Calculations on HCHO* dissociation to CH2* and O* on the Ir(111) surface with 1.9 preadsorbed EtCp ligands per nm² (in-plane cell area 1.61 nm²) with rev-vdW-DF2 yield a breaking C-O bond distance at the TS of 2.21 Å, a ν‡ (magnitude of the imaginary frequency, fixed slab) of 331 cm^-1, a net adsorbate charge at the transition state from Bader analysis of -0.82 e and a ZPE correction to Ea,fwd of -0.09 eV.

Calculations on the reaction CH2OH* → CH2* + OH* on Al-terminated Ni2Al3(10-11) with rev-vdW-DF2 yield a breaking C-O bond distance at the TS of 2.18 Å, a ν‡ (magnitude of the imaginary frequency, fixed slab) of 283 cm^-1, a net adsorbate charge at the transition state from Bader analysis of -1.31 e and a ZPE correction to Ea,fwd of -0.12 eV.